Relaxed structures from a DFT study of Ge on Si's site at the C core of the basal 30° Shockley partial in SiC (P63mc)

They can include metastable forms and reference structures, such as a clean host or a free molecule. Learned potentials proposed many of the starting structures, and made any amorphous part.

The defect in the dipole's cell (C448GeSi447), relaxed in r2SCAN:
896
Lattice="19.1785 -20.1684 -0.681 18.2296 20.1684 0.7312 0 0 12.3107" pbc="T T T"
Si 20.818 -2.2 0.132
C 15.402 -0.332 0.09
Si 11.868 0.26 0.059
C 17.269 -17.957 0.192
Si 20.834 -17.332 0.196
C 20.886 -15.442 0.249
C 20.897 -5.354 0.242
Si 19.106 -4.729 0.229
C 19.053 -2.834 0.158
C 24.432 -2.8 0.185
Si 15.494 -2.221 0.195
Si 26.208 -2.137 0.196
C 15.552 -15.435 0.286
Si 19.113 -14.809 0.26
C 19.141 -12.914 0.291
C 24.501 -12.926 0.314
Si 15.585 -12.289 0.325
Si 20.925 -12.289 0.292
C 15.593 -10.405 0.325
C 20.932 -10.398 0.303
Si 17.369 -9.773 0.302
Si 22.714 -9.762 0.323
C 17.363 -7.881 0.285
C 22.706 -7.861 0.317
Si 15.583 -7.263 0.299
Si 20.918 -7.244 0.284
C 15.564 -5.379 0.272
Si 13.784 -4.762 0.315
Si 24.473 -4.696 0.278
C 13.746 -2.872 0.282
Si 10.25 -2.324 0.348
C 13.805 -12.904 0.365
C 10.257 -10.392 0.428
C 26.288 -10.402 0.384
Si 12.037 -9.776 0.376
C 12.033 -7.894 0.357
Si 10.252 -7.288 0.42
Si 26.285 -7.211 0.392
C 10.248 -5.417 0.425
C 26.281 -5.299 0.358
Si 28.07 -9.767 0.45
C 28.066 -7.855 0.477
Si 8.478 -4.787 0.499
Si 29.895 -4.698 0.543
C 8.485 -2.909 0.54
C 31.673 -5.35 0.597
C 29.94 -2.801 0.604
Si 8.662 0.246 0.6
C 3.218 -2.845 0.668
Si 4.996 -2.222 0.653
Si 31.754 -2.191 0.69
C 5.068 -0.327 0.753
C 31.88 -0.297 0.837
Si 3.321 0.313 0.78
Si 35.42 0.321 0.838
Si 30.142 0.344 0.91
C 3.424 2.203 0.874
Si 7.049 2.788 0.939
C 8.846 2.115 0.989
C 30.202 2.242 1.025
Si 33.739 2.845 0.961
C 7.089 4.686 0.996
Si 5.302 5.339 0.964
Si 7.111 7.861 1.04
Si 28.48 2.971 1.142
Si 10.698 5.298 1.121
Si 32.017 5.374 1.07
C 10.69 7.213 1.123
C 28.49 4.827 1.163
Si 26.71 5.42 1.241
C 26.708 7.297 1.232
Si 12.473 7.855 1.205
Si 28.488 7.903 1.173
C 12.464 9.755 1.216
Si 24.926 10.398 1.229
C 24.928 12.279 1.225
Si 12.472 12.924 1.248
C 24.998 2.252 1.315
Si 12.524 2.786 1.349
C 12.498 4.684 1.256
C 23.182 4.753 1.322
Si 16.078 5.35 1.326
Si 21.404 5.372 1.342
C 16.053 7.246 1.283
C 21.384 7.264 1.309
Si 17.828 7.876 1.304
Si 23.154 7.896 1.285
C 17.818 9.766 1.292
C 23.149 9.776 1.267
Si 14.249 10.391 1.261
Si 19.597 10.399 1.293
C 14.253 12.292 1.282
C 19.603 12.292 1.3
Si 17.828 12.915 1.309
Si 23.158 12.908 1.271
C 17.852 14.805 1.34
C 23.173 14.791 1.303
Si 16.081 15.439 1.339
Si 21.409 15.431 1.339
Si 25.074 0.352 1.436
C 14.34 2.188 1.419
C 19.707 2.216 1.427
Si 17.918 2.837 1.425
Si 23.223 2.865 1.371
C 17.866 4.726 1.357
C 16.132 17.334 1.401
Si 17.922 17.964 1.418
C 23.343 -0.297 1.526
Si 19.809 0.32 1.534
C 18.002 19.859 1.496
C 18.063 -0.322 1.574
Si 14.454 0.296 1.599
C 19.93 -17.959 1.721
Si 18.166 -17.329 1.739
C 16.397 -2.848 1.732
C 21.731 -2.823 1.694
Si 18.152 -2.211 1.686
Si 23.501 -2.181 1.688
C 12.663 -0.356 1.699
C 18.215 -15.439 1.793
Si 16.446 -14.806 1.824
Si 21.792 -14.815 1.797
C 21.818 -12.916 1.828
Si 18.252 -12.29 1.835
C 18.26 -10.402 1.84
Si 20.039 -9.768 1.838
C 14.695 -7.883 1.847
C 20.031 -7.872 1.824
Si 18.248 -7.254 1.816
C 18.227 -5.366 1.78
C 23.582 -5.334 1.819
Si 16.443 -4.741 1.793
Si 21.782 -4.718 1.775
C 27.207 -2.721 1.816
Si 12.83 -2.239 1.81
C 16.471 -12.913 1.855
Si 12.924 -12.276 1.914
Si 23.606 -12.293 1.85
C 12.928 -10.399 1.907
C 23.61 -10.396 1.869
Si 14.703 -9.773 1.867
Si 25.393 -9.759 1.913
C 25.388 -7.847 1.92
Si 12.913 -7.27 1.884
Si 23.597 -7.23 1.861
C 12.894 -5.384 1.869
Si 11.114 -4.762 1.947
Si 27.191 -4.654 1.903
Si 9.364 -9.776 1.976
C 9.361 -7.901 1.964
Si 7.589 -7.278 2.024
Si 28.965 -7.223 2.034
C 7.597 -5.402 2.048
C 11.069 -2.837 1.958
C 28.975 -5.317 2.051
Si 5.838 -4.751 2.107
Si 7.663 -2.26 2.121
Si 29.052 -2.159 2.144
Si 32.581 -4.722 2.16
C 5.875 -2.857 2.166
C 32.632 -2.825 2.228
Si 2.346 -2.208 2.218
C 7.822 -0.368 2.201
Si 34.431 -2.201 2.267
C 2.417 -0.313 2.296
Si 0.665 0.319 2.317
Si 6.022 0.287 2.28
Si 27.636 0.55 2.347
C 34.521 -0.306 2.366
Si 32.762 0.329 2.402
C 6.124 2.175 2.445
Si 4.343 2.82 2.43
C 29.274 -0.293 2.455
C 32.845 2.219 2.496
C 4.394 4.714 2.487
Si 9.78 2.727 2.618
Si 31.092 2.861 2.566
C 9.791 4.646 2.624
C 31.125 4.75 2.615
Si 8 5.31 2.559
C 8.008 7.223 2.584
C 27.62 2.369 2.705
Si 29.37 5.418 2.695
C 29.376 7.295 2.704
Si 9.792 7.851 2.652
C 9.787 9.756 2.679
Si 11.569 10.394 2.745
Si 25.852 2.918 2.825
C 25.827 4.791 2.798
Si 13.396 5.33 2.797
Si 24.054 5.396 2.845
C 13.375 7.232 2.759
C 18.721 7.255 2.849
C 24.043 7.281 2.821
Si 15.155 7.867 2.81
Si 20.494 7.884 2.846
Si 25.817 7.902 2.778
C 15.144 9.76 2.806
C 20.486 9.77 2.83
C 25.815 9.776 2.76
Si 16.926 10.395 2.829
Si 22.262 10.402 2.81
C 11.569 12.302 2.772
C 16.932 12.292 2.843
C 22.267 12.29 2.813
Si 15.153 12.916 2.831
Si 20.495 12.915 2.84
C 11.607 2.135 2.891
C 22.357 2.23 2.93
Si 15.24 2.824 2.947
C 15.191 4.714 2.865
C 20.527 4.736 2.893
Si 18.746 5.361 2.889
C 15.178 14.808 2.862
C 20.516 14.801 2.872
Si 18.749 15.436 2.889
C 18.794 17.33 2.947
C 26.055 -0.247 2.99
Si 22.447 0.335 3.046
C 17.039 2.205 2.973
Si 20.577 2.848 2.951
C 15.407 -0.336 3.129
C 20.702 -0.312 3.092
Si 17.153 0.31 3.086
C 19.052 -2.835 3.238
Si 20.816 -2.199 3.213
C 17.269 -17.957 3.269
Si 20.835 -17.333 3.272
C 20.887 -15.442 3.326
Si 19.113 -14.809 3.337
C 15.564 -5.378 3.346
C 20.897 -5.354 3.321
Si 19.106 -4.73 3.308
C 13.745 -2.871 3.333
C 24.448 -2.787 3.261
Si 15.494 -2.225 3.257
Si 26.236 -2.117 3.28
Si 11.793 0.253 3.292
C 15.553 -15.434 3.363
C 13.806 -12.904 3.442
C 19.141 -12.914 3.368
C 24.499 -12.923 3.391
Si 15.585 -12.289 3.401
Si 20.925 -12.29 3.369
C 15.593 -10.405 3.4
C 20.932 -10.398 3.38
Si 17.369 -9.773 3.379
Si 22.714 -9.763 3.401
C 12.033 -7.895 3.434
C 17.363 -7.881 3.361
C 22.706 -7.862 3.395
Si 15.583 -7.263 3.376
Si 20.918 -7.245 3.362
C 26.283 -5.299 3.434
Si 13.784 -4.761 3.385
Si 24.479 -4.689 3.355
C 10.256 -10.391 3.506
C 26.288 -10.402 3.461
Si 12.036 -9.776 3.453
Si 28.07 -9.767 3.528
Si 10.252 -7.289 3.488
Si 26.285 -7.21 3.468
C 10.248 -5.418 3.495
C 28.067 -7.854 3.554
Si 8.476 -4.792 3.587
Si 29.894 -4.699 3.626
C 8.474 -2.918 3.65
Si 10.229 -2.318 3.602
C 31.672 -5.35 3.675
C 3.219 -2.844 3.739
C 29.936 -2.803 3.694
Si 4.999 -2.221 3.722
Si 31.748 -2.187 3.775
C 5.081 -0.326 3.796
Si 3.328 0.312 3.836
Si 8.593 0.262 3.844
C 31.86 -0.293 3.933
Si 35.422 0.321 3.916
C 3.427 2.202 3.949
Si 30.102 0.352 4.005
Si 7.035 2.803 4.023
Si 33.739 2.846 4.039
Si 5.299 5.344 4.043
C 8.812 2.139 4.085
C 30.205 2.24 4.11
C 7.082 4.696 4.075
Si 32.018 5.374 4.147
Si 7.111 7.861 4.118
C 10.218 -0.507 4.159
Si 28.474 2.927 4.229
C 28.486 4.802 4.245
Si 10.7 5.298 4.195
C 10.691 7.213 4.199
C 12.503 4.69 4.327
Si 26.712 5.414 4.319
C 26.709 7.294 4.31
Si 12.473 7.855 4.281
Si 28.487 7.906 4.251
C 12.465 9.755 4.293
C 23.149 9.776 4.344
Si 14.249 10.391 4.339
Si 24.926 10.399 4.306
C 24.929 12.281 4.302
Si 12.472 12.924 4.326
Si 23.158 12.908 4.347
C 24.998 2.261 4.389
Si 12.538 2.797 4.419
Si 23.224 2.866 4.446
C 17.865 4.725 4.435
C 23.182 4.754 4.399
Si 16.076 5.349 4.404
Si 21.404 5.373 4.419
C 16.052 7.246 4.36
C 21.384 7.265 4.387
Si 17.828 7.876 4.381
Si 23.154 7.896 4.362
C 17.818 9.765 4.37
Si 19.597 10.399 4.37
C 14.253 12.292 4.36
C 19.603 12.292 4.378
Si 17.828 12.915 4.387
C 17.853 14.805 4.418
C 23.174 14.792 4.376
Si 16.081 15.438 4.417
Si 21.41 15.431 4.414
Si 25.113 0.37 4.497
C 14.359 2.191 4.491
C 19.705 2.215 4.505
Si 17.916 2.835 4.503
C 16.133 17.334 4.478
Si 17.922 17.964 4.496
C 23.364 -0.289 4.586
Si 19.8 0.32 4.613
C 18.002 19.859 4.576
C 12.851 -0.369 4.738
C 18.046 -0.321 4.652
Si 14.54 0.296 4.657
C 19.933 -17.96 4.798
Si 18.167 -17.33 4.817
C 16.386 -2.845 4.809
C 21.735 -2.82 4.769
Si 18.146 -2.21 4.763
Si 23.506 -2.174 4.761
C 18.215 -15.44 4.871
Si 16.446 -14.806 4.902
Si 21.789 -14.811 4.876
C 16.47 -12.913 4.933
C 21.817 -12.913 4.906
Si 18.251 -12.29 4.912
Si 23.605 -12.293 4.929
C 18.259 -10.402 4.917
C 23.61 -10.396 4.947
Si 14.707 -9.778 4.945
Si 20.038 -9.768 4.916
C 14.706 -7.895 4.925
C 20.03 -7.872 4.902
Si 18.246 -7.254 4.894
Si 23.598 -7.23 4.937
C 12.928 -5.422 4.944
C 18.223 -5.365 4.858
C 23.583 -5.334 4.893
Si 16.438 -4.74 4.87
Si 21.785 -4.716 4.851
C 27.198 -2.731 4.897
Si 12.876 -2.264 4.88
Si 12.924 -12.275 4.991
C 12.928 -10.398 4.985
Si 25.393 -9.758 4.991
C 9.364 -7.892 5.043
C 25.388 -7.846 4.997
Si 12.93 -7.289 4.961
Si 11.155 -4.839 5.021
Si 27.189 -4.657 4.982
C 11.169 -3.009 5.025
Si 9.365 -9.772 5.054
Si 7.588 -7.279 5.103
Si 28.965 -7.224 5.111
C 7.59 -5.406 5.128
C 28.973 -5.321 5.13
Si 5.828 -4.756 5.186
Si 32.583 -4.723 5.237
C 5.843 -2.87 5.245
Si 7.602 -2.251 5.203
Si 29.022 -2.147 5.223
C 32.637 -2.828 5.303
Si 2.354 -2.209 5.295
Si 34.434 -2.201 5.343
C 7.615 -0.357 5.3
C 2.437 -0.313 5.372
C 34.527 -0.306 5.441
Si 0.674 0.318 5.394
Si 5.928 0.303 5.371
C 29.162 -0.262 5.516
Si 32.774 0.331 5.471
C 6.1 2.189 5.525
Si 4.332 2.832 5.51
C 32.848 2.221 5.573
Si 31.096 2.863 5.64
C 4.387 4.721 5.565
Si 8.002 5.312 5.636
Si 9.8 2.742 5.685
C 9.797 4.655 5.701
C 31.127 4.751 5.691
C 8.008 7.224 5.662
Si 9.793 7.851 5.729
C 27.591 2.372 5.778
Si 29.372 5.42 5.764
C 13.375 7.233 5.836
C 29.377 7.296 5.778
C 9.787 9.757 5.756
C 25.816 9.778 5.837
Si 11.569 10.394 5.822
C 11.569 12.301 5.85
C 10.245 -0.513 5.901
C 11.64 2.155 5.948
Si 25.837 2.928 5.899
C 15.19 4.714 5.946
C 25.822 4.797 5.878
Si 13.394 5.331 5.876
Si 24.051 5.4 5.922
C 18.721 7.255 5.927
C 24.042 7.284 5.899
Si 15.154 7.867 5.887
Si 20.494 7.884 5.924
Si 25.818 7.903 5.854
C 15.144 9.76 5.884
C 20.486 9.77 5.908
Si 16.926 10.395 5.906
Si 22.262 10.402 5.888
C 16.932 12.291 5.92
C 22.268 12.292 5.89
Si 15.153 12.915 5.908
Si 20.496 12.915 5.918
C 15.179 14.807 5.94
C 20.518 14.802 5.949
C 25.948 -0.285 6.046
C 22.36 2.23 6.007
Si 15.237 2.824 6.027
Si 20.579 2.847 6.029
C 20.528 4.736 5.97
Si 18.746 5.361 5.966
Si 18.75 15.437 5.966
C 18.798 17.331 6.024
Si 22.458 0.335 6.113
Si 27.59 0.554 6.142
C 17.036 2.206 6.055
C 15.405 -0.331 6.234
C 20.708 -0.311 6.165
Si 11.875 0.263 6.183
Si 17.151 0.311 6.182
C 17.269 -17.957 6.347
C 19.053 -2.834 6.313
C 24.432 -2.8 6.34
Si 15.495 -2.221 6.346
Si 20.818 -2.199 6.288
Si 20.834 -17.332 6.351
C 15.552 -15.435 6.441
C 20.887 -15.442 6.404
Si 19.113 -14.809 6.415
C 19.141 -12.914 6.446
Si 20.925 -12.29 6.447
C 17.363 -7.881 6.44
Si 20.919 -7.244 6.439
C 15.564 -5.379 6.427
C 20.897 -5.353 6.397
Si 19.106 -4.729 6.384
Si 24.473 -4.696 6.433
C 13.747 -2.871 6.426
Si 26.208 -2.137 6.352
C 13.806 -12.904 6.52
C 24.501 -12.925 6.469
Si 15.585 -12.289 6.481
C 15.593 -10.405 6.481
C 20.932 -10.398 6.458
C 26.287 -10.401 6.539
Si 12.036 -9.776 6.532
Si 17.369 -9.773 6.458
Si 22.714 -9.762 6.479
C 12.033 -7.894 6.513
C 22.706 -7.861 6.472
Si 15.583 -7.263 6.454
Si 26.285 -7.211 6.547
C 26.281 -5.299 6.514
Si 13.784 -4.761 6.465
Si 10.25 -2.316 6.497
C 10.257 -10.392 6.583
Si 28.07 -9.766 6.605
C 28.066 -7.854 6.632
Si 10.253 -7.286 6.575
C 10.249 -5.414 6.58
Si 8.479 -4.785 6.654
Si 29.895 -4.698 6.699
C 8.487 -2.906 6.694
C 31.673 -5.35 6.752
C 3.219 -2.845 6.823
C 29.94 -2.801 6.759
Si 4.997 -2.222 6.808
Si 31.753 -2.191 6.845
Si 8.669 0.25 6.75
C 5.073 -0.327 6.906
Si 3.324 0.313 6.934
C 31.88 -0.297 6.992
Si 35.421 0.321 6.993
C 3.425 2.203 7.029
Si 30.142 0.344 7.066
C 8.847 2.119 7.144
Si 7.049 2.789 7.093
Si 33.739 2.845 7.117
Si 5.302 5.339 7.119
C 30.202 2.242 7.181
C 7.089 4.687 7.151
Si 32.017 5.374 7.225
Si 7.11 7.863 7.195
Si 28.48 2.971 7.297
C 28.49 4.827 7.319
Si 10.697 5.303 7.275
C 10.69 7.216 7.278
Si 28.488 7.903 7.328
C 12.499 4.694 7.407
Si 26.71 5.42 7.396
C 16.052 7.247 7.438
C 26.708 7.297 7.388
Si 12.473 7.856 7.36
Si 23.154 7.896 7.44
C 12.465 9.756 7.37
C 17.818 9.766 7.448
C 23.149 9.776 7.422
Si 14.249 10.391 7.417
Si 19.597 10.399 7.448
Si 24.926 10.398 7.384
C 14.253 12.292 7.437
C 24.928 12.279 7.38
Si 12.472 12.924 7.403
Si 23.158 12.908 7.426
C 24.998 2.252 7.471
Si 12.527 2.801 7.495
Si 23.223 2.865 7.527
C 17.865 4.726 7.513
C 23.182 4.753 7.477
Si 16.077 5.35 7.481
Si 21.404 5.372 7.497
C 21.384 7.264 7.465
Si 17.828 7.876 7.459
C 19.603 12.292 7.456
Si 17.828 12.915 7.464
C 17.852 14.805 7.495
C 23.173 14.791 7.458
Si 16.081 15.439 7.494
Si 21.409 15.431 7.494
Si 25.073 0.352 7.592
C 14.341 2.192 7.574
C 19.706 2.216 7.582
Si 17.918 2.837 7.581
C 16.132 17.334 7.556
Si 17.922 17.964 7.573
C 18.06 -0.322 7.729
C 23.343 -0.297 7.681
Si 14.467 0.299 7.743
Si 19.807 0.32 7.689
C 18.002 19.859 7.651
C 21.73 -2.823 7.85
Si 18.151 -2.21 7.841
Si 23.501 -2.181 7.844
C 12.699 -0.371 7.788
C 19.93 -17.959 7.876
Si 18.166 -17.329 7.895
C 18.215 -15.439 7.949
C 18.226 -5.365 7.935
Si 16.442 -4.74 7.948
Si 21.782 -4.718 7.93
C 16.394 -2.847 7.887
Si 16.446 -14.806 7.979
Si 21.792 -14.815 7.953
C 16.471 -12.913 8.01
C 21.818 -12.916 7.984
Si 18.252 -12.29 7.99
Si 23.606 -12.293 8.006
C 18.26 -10.402 7.995
C 23.61 -10.396 8.024
Si 14.702 -9.772 8.023
Si 20.039 -9.768 7.994
C 14.695 -7.882 8.002
C 20.031 -7.872 7.98
Si 12.913 -7.267 8.039
Si 18.248 -7.253 7.972
Si 23.597 -7.23 8.016
C 12.894 -5.38 8.023
C 23.582 -5.334 7.974
C 27.207 -2.721 7.971
Si 12.834 -2.243 7.953
Si 12.924 -12.276 8.07
C 12.928 -10.399 8.062
Si 9.364 -9.776 8.131
Si 25.393 -9.759 8.069
C 9.362 -7.9 8.119
C 25.388 -7.847 8.075
Si 11.114 -4.758 8.102
Si 27.191 -4.654 8.059
C 11.067 -2.828 8.113
Si 7.588 -7.278 8.178
Si 28.965 -7.223 8.189
C 7.596 -5.404 8.202
C 28.975 -5.317 8.206
Si 5.838 -4.751 8.262
Si 32.581 -4.722 8.315
C 5.875 -2.857 8.321
Si 7.665 -2.261 8.276
Si 29.052 -2.159 8.299
C 32.632 -2.825 8.383
Si 2.347 -2.208 8.373
Si 34.431 -2.201 8.422
C 7.828 -0.368 8.355
C 2.419 -0.313 8.45
Si 6.024 0.287 8.435
C 34.521 -0.306 8.521
Si 0.666 0.319 8.472
Si 27.635 0.55 8.503
C 29.274 -0.293 8.61
Si 32.762 0.329 8.558
C 6.125 2.175 8.6
Si 4.343 2.82 8.585
C 4.394 4.714 8.643
C 32.845 2.219 8.651
Si 31.092 2.861 8.722
Si 7.997 5.316 8.714
C 8.005 7.227 8.739
Si 9.772 2.745 8.771
C 9.785 4.659 8.779
C 31.125 4.75 8.77
Si 29.37 5.418 8.85
Si 9.791 7.853 8.807
C 9.787 9.758 8.834
C 27.62 2.369 8.86
C 13.375 7.235 8.914
C 29.377 7.295 8.859
Si 25.817 7.903 8.933
C 25.815 9.776 8.915
Si 11.569 10.394 8.9
C 11.569 12.302 8.927
C 11.6 2.208 9.038
Si 25.852 2.918 8.98
C 15.19 4.715 9.021
C 20.527 4.736 9.048
C 25.827 4.791 8.953
Si 13.396 5.334 8.953
Si 18.745 5.361 9.044
Si 24.054 5.397 9
C 18.721 7.255 9.005
C 24.043 7.281 8.976
Si 15.155 7.868 8.965
Si 20.493 7.884 9.001
C 15.144 9.76 8.962
C 20.486 9.77 8.985
Si 16.926 10.395 8.984
Si 22.262 10.402 8.965
C 16.932 12.292 8.998
C 22.267 12.29 8.968
Si 15.153 12.916 8.986
Si 20.495 12.915 8.995
C 15.178 14.808 9.018
C 20.516 14.801 9.027
Si 18.749 15.436 9.044
C 26.055 -0.247 9.145
C 17.037 2.206 9.129
C 22.356 2.23 9.085
Si 15.238 2.824 9.103
Si 20.577 2.847 9.107
C 18.795 17.33 9.102
C 20.7 -0.312 9.247
Si 17.15 0.31 9.244
Si 22.446 0.335 9.201
C 15.403 -0.334 9.286
C 17.269 -17.957 9.424
Si 20.835 -17.333 9.427
C 19.051 -2.834 9.394
C 24.448 -2.787 9.416
Si 15.492 -2.223 9.413
Si 20.815 -2.199 9.368
Si 26.236 -2.117 9.435
Ge 11.771 0.253 9.435
C 15.553 -15.434 9.518
C 20.887 -15.442 9.482
Si 19.113 -14.809 9.492
C 19.141 -12.914 9.524
C 24.499 -12.922 9.547
Si 20.925 -12.29 9.524
C 20.932 -10.398 9.535
Si 17.369 -9.773 9.534
C 17.362 -7.88 9.516
Si 15.583 -7.262 9.532
Si 20.918 -7.244 9.517
C 15.563 -5.377 9.501
C 20.896 -5.354 9.476
Si 13.783 -4.76 9.539
Si 19.105 -4.729 9.463
Si 24.479 -4.689 9.51
C 13.742 -2.868 9.487
C 13.806 -12.904 9.597
Si 15.585 -12.289 9.556
C 15.593 -10.405 9.555
C 26.287 -10.401 9.617
Si 12.037 -9.776 9.608
Si 22.714 -9.763 9.556
C 12.033 -7.894 9.59
C 22.705 -7.862 9.55
Si 10.252 -7.289 9.642
Si 26.285 -7.21 9.624
C 10.247 -5.418 9.65
C 26.283 -5.299 9.59
C 10.256 -10.39 9.662
Si 28.07 -9.766 9.683
C 28.067 -7.854 9.709
Si 8.472 -4.797 9.743
C 31.672 -5.35 9.83
Si 29.894 -4.699 9.781
C 8.466 -2.927 9.805
C 29.936 -2.803 9.849
Si 10.22 -2.331 9.767
C 3.219 -2.844 9.894
Si 4.998 -2.222 9.877
Si 31.748 -2.187 9.93
C 5.081 -0.326 9.95
Si 3.327 0.312 9.991
Si 8.577 0.263 10.006
C 31.86 -0.293 10.088
Si 35.422 0.321 10.071
C 3.427 2.202 10.104
Si 30.102 0.352 10.161
C 8.812 2.139 10.239
Si 7.034 2.804 10.178
Si 33.739 2.846 10.194
C 7.081 4.697 10.23
Si 5.298 5.344 10.198
C 30.205 2.24 10.265
Si 32.018 5.374 10.302
Si 7.11 7.863 10.273
C 10.165 -0.544 10.372
Si 28.474 2.927 10.384
C 28.486 4.802 10.4
Si 10.699 5.302 10.351
C 10.69 7.216 10.355
Si 12.473 7.855 10.438
Si 28.487 7.906 10.406
C 12.465 9.755 10.449
C 24.998 2.261 10.545
C 12.505 4.7 10.487
Si 26.712 5.415 10.474
C 16.052 7.246 10.516
C 21.384 7.265 10.542
C 26.709 7.294 10.465
Si 17.828 7.876 10.537
Si 23.154 7.896 10.517
C 17.818 9.765 10.525
C 23.149 9.776 10.499
Si 14.249 10.391 10.494
Si 19.597 10.399 10.526
Si 24.926 10.399 10.461
C 14.253 12.292 10.515
C 19.603 12.292 10.534
C 24.929 12.28 10.457
Si 12.472 12.924 10.481
Si 17.828 12.915 10.542
Si 23.158 12.908 10.502
C 23.174 14.792 10.531
C 14.354 2.19 10.646
Si 12.537 2.81 10.578
Si 23.224 2.866 10.601
C 17.864 4.725 10.591
C 23.182 4.754 10.554
Si 16.076 5.349 10.56
Si 21.404 5.373 10.574
C 17.853 14.805 10.573
Si 16.081 15.438 10.572
Si 21.41 15.431 10.569
C 16.133 17.334 10.633
C 23.363 -0.289 10.741
Si 25.113 0.37 10.652
C 19.704 2.215 10.661
Si 17.915 2.835 10.659
Si 17.922 17.964 10.651
C 18.003 19.859 10.73
C 18.042 -0.32 10.81
Si 14.541 0.296 10.823
Si 19.798 0.319 10.769
C 21.734 -2.82 10.924
Si 18.144 -2.21 10.919
Si 23.506 -2.174 10.916
C 19.933 -17.96 10.953
Si 18.167 -17.33 10.972
C 18.215 -15.44 11.027
Si 21.788 -14.811 11.031
Si 18.246 -7.253 11.05
C 18.222 -5.365 11.013
C 23.583 -5.334 11.049
Si 16.437 -4.739 11.026
Si 21.784 -4.716 11.007
C 16.383 -2.844 10.966
Si 12.878 -2.274 11.045
C 12.868 -0.39 10.954
Si 16.446 -14.806 11.057
C 16.47 -12.913 11.088
C 21.817 -12.913 11.062
Si 12.924 -12.275 11.147
Si 18.251 -12.29 11.068
Si 23.605 -12.293 11.084
C 12.929 -10.398 11.14
C 18.259 -10.402 11.073
C 23.61 -10.396 11.102
Si 14.707 -9.778 11.1
Si 20.038 -9.768 11.071
Si 25.393 -9.759 11.147
C 14.706 -7.895 11.08
C 20.029 -7.872 11.058
Si 12.931 -7.289 11.117
Si 23.598 -7.23 11.092
C 12.929 -5.421 11.101
Si 27.189 -4.657 11.137
C 27.198 -2.731 11.052
Si 9.365 -9.772 11.209
C 9.364 -7.892 11.197
C 25.388 -7.846 11.153
Si 11.154 -4.843 11.178
C 11.168 -3.016 11.185
Si 7.587 -7.28 11.259
Si 28.965 -7.224 11.267
C 7.588 -5.409 11.284
C 28.973 -5.321 11.285
Si 5.827 -4.757 11.341
Si 32.583 -4.723 11.392
C 5.841 -2.871 11.402
Si 7.598 -2.253 11.359
Si 29.022 -2.147 11.378
C 32.637 -2.828 11.459
Si 2.354 -2.209 11.45
Si 34.434 -2.201 11.499
C 7.603 -0.358 11.462
C 2.437 -0.313 11.527
Si 0.674 0.318 11.549
Si 5.921 0.304 11.529
C 34.527 -0.306 11.596
Si 32.774 0.331 11.626
C 29.162 -0.262 11.671
C 6.099 2.19 11.681
C 32.848 2.221 11.728
Si 4.332 2.833 11.666
C 4.387 4.722 11.721
Si 9.799 2.74 11.841
Si 31.096 2.863 11.796
C 31.127 4.751 11.847
Si 8.002 5.311 11.791
C 8.008 7.223 11.817
C 27.591 2.372 11.934
C 9.796 4.653 11.856
Si 29.372 5.42 11.919
C 29.377 7.296 11.933
Si 9.793 7.851 11.885
C 9.787 9.757 11.912
C 25.822 4.797 12.033
Si 13.394 5.331 12.036
C 13.375 7.233 11.995
Si 15.154 7.867 12.043
Si 25.818 7.903 12.01
C 15.144 9.76 12.039
C 25.816 9.778 11.992
Si 11.569 10.394 11.978
Si 22.262 10.402 12.043
C 11.569 12.301 12.005
C 22.268 12.291 12.045
C 10.238 -0.522 12.065
C 11.637 2.151 12.105
Si 25.837 2.928 12.055
C 15.189 4.713 12.102
C 20.528 4.736 12.125
Si 18.746 5.361 12.121
Si 24.051 5.4 12.078
C 18.721 7.255 12.082
C 24.042 7.284 12.054
Si 20.494 7.884 12.079
C 20.486 9.77 12.063
Si 16.926 10.395 12.062
C 16.932 12.291 12.076
Si 15.153 12.915 12.064
Si 20.496 12.915 12.073
C 15.179 14.807 12.095
C 20.518 14.802 12.104
Si 18.75 15.437 12.122
C 25.948 -0.285 12.201
C 17.035 2.206 12.211
C 22.36 2.23 12.162
Si 15.234 2.823 12.183
Si 20.579 2.847 12.184
C 18.798 17.331 12.18
C 20.708 -0.311 12.32
Si 17.149 0.311 12.342
Si 22.458 0.335 12.268
Si 27.59 0.554 12.297
